Calculated properties

GGA-PBEsol gives Sc3AlO in Pm-3m a logarithmic mean energy of the phonons that couple of 25.8 meV and a product of λ and the phonons' mean square energy of 309 meV².
GGA-PBEsol gives LaIr3Ga2 in P6/mmm a logarithmic mean energy of the phonons that couple of 7.2 meV, a London penetration depth without defects of 57 nm, a coherence length without defects of 25 nm, a spread of the superconducting gap over the Fermi surface of 96 %, a product of λ and the phonons' mean square energy of 136 meV² and a depairing current density without defects of 123 MA/cm².
GGA-PBEsol predicts that NaAu in R-3m has a logarithmic mean energy of the phonons that couple of 7.5 meV and a product of λ and the phonons' mean square energy of 30 meV².
GGA-PBEsol gives HfTaNb4 in P-3m1 a logarithmic mean energy of the phonons that couple of 12.6 meV, a London penetration depth without defects of 55 nm, a coherence length without defects of 13 nm, a spread of the superconducting gap over the Fermi surface of 21 % and a product of λ and the phonons' mean square energy of 307 meV².
GGA-PBEsol gives LaThBeSi3 in Pmm2 a logarithmic mean energy of the phonons that couple of 22.1 meV and a product of λ and the phonons' mean square energy of 291 meV².
GGA-PBEsol predicts that SrTaN2 in P63/mmc has a logarithmic mean energy of the phonons that couple of 23.9 meV, a London penetration depth without defects of 52 nm, a coherence length without defects of 50 nm, a spread of the superconducting gap over the Fermi surface of 20 % and a product of λ and the phonons' mean square energy of 1121 meV².
GGA-PBEsol gives L12 PdAu3 in Pm-3m a logarithmic mean energy of the phonons that couple of 10.1 meV and a product of λ and the phonons' mean square energy of 18 meV².
GGA-PBEsol gives La4Th in R-3m a logarithmic mean energy of the phonons that couple of 6.7 meV, a London penetration depth without defects of 69 nm, a coherence length without defects of 14 nm, a spread of the superconducting gap over the Fermi surface of 21 % and a product of λ and the phonons' mean square energy of 99 meV².